AuInS2 (No. 84), +0.5% biaxial strain in the (001) plane
functional: DFT (PBEsol)
remark: doubtful: it relaxed to a cell whose proportions differ from the given one's by over 8%
electron effective mass m*: 0.91 m_0

dipotassium peroxide (No. 64), +0.75% uniaxial strain along [100]
functional: hybrid DFT (HSE06)
electron effective mass m*: 1.10 m_0

C3H3BrN2Se3 (No. 11)
functional: r²SCAN+rVV10
remark: doubtful
electron effective mass m*: 2.14 m_0

Si2CN4 (No. 41), -3% biaxial strain in the (010) plane
functional: hybrid DFT (HSE06)
electron effective mass m*: 0.85 m_0

Cd2Pb2S2SeTe (No. 38), on the lattice of Cd2Hg2S2SeTe
functional: mBJ
electron effective mass m*: 0.39 m_0

Cd7BeS6Se2 (No. 156)
functional: TPSS
electron effective mass m*: 0.15 m_0

rutile tin(IV) oxide (No. 136), -0.75% biaxial strain in the (100) plane
functional: hybrid DFT (HSE06)
electron effective mass m*: 0.23 m_0
measured: unstrained SnO2 (P42/mnm): electron mass 0.3 m_e (density-of-states)

MgHfTiO5 (No. 36)
functional: DFT (r2SCAN)
remark: doubtful
electron effective mass m*: 2.64 m_0

PbZn2Se2Te (No. 156)
functional: DFT (PBEsol)
remark: doubtful: the gap is so narrow that the bands may be inverted
electron effective mass m*: 0.62 m_0

Al2TeSe2 (No. 1), on the lattice of Ga2TeSe2
functional: DFT (r2SCAN)
remark: doubtful
electron effective mass m*: 0.40 m_0

C14H8S6 (P21/c), at 3 GPa
functional: PBEsol+D3(BJ)
electron effective mass m*: 1.76 m_0

Pb5HgSeTe5 (No. 156)
functional: DFT (r2SCAN)
remark: doubtful
electron effective mass m*: 0.28 m_0

MgAu2SiTe4 (No. 121)
functional: TASK
electron effective mass m*: 0.10 m_0

carbon bisulfide (No. 64)
functional: TASK
remark: doubtful
electron effective mass m*: 2.37 m_0

LaAuO2 (No. 58)
functional: DFT (r2SCAN)
electron effective mass m*: 0.42 m_0

PbCd3S4 (Pm), +0.75% biaxial strain in the (001) plane
functional: LAK
electron effective mass m*: 0.31 m_0

WMoS3Te, sheet, +1.6% biaxial strain in its plane
functional: GLLB-SC
electron effective mass m*: 0.38 m_0

ZnSnO3 (P4/mbm)
functional: DFT (LDA)
electron effective mass m*: 0.17 m_0

SrPb2Br6 (No. 166), on the lattice of CaPb2Br6
functional: r²SCAN+rVV10
electron effective mass m*: 0.43 m_0

magnesium dicarbide (No. 136)
functional: DFT (PBEsol)
electron effective mass m*: 0.42 m_0

beta-zinc pyrovanadate (No. 12)
functional: DFT (PBEsol)
remark: doubtful: it relaxed to a cell whose proportions differ from the given one's by over 8%
electron effective mass m*: 1.33 m_0

C18H12 (C2/c), at 1.5 GPa
functional: r²SCAN+D3(BJ)
electron effective mass m*: 1.05 m_0

Mg2CdZnTe4 (I-42m), +2% biaxial strain in the (001) plane
functional: DFT (PBEsol)
electron effective mass m*: 0.12 m_0

alpha-PbO2-type germanium(IV) oxide
functional: DFT (LDA)
electron effective mass m*: 0.22 m_0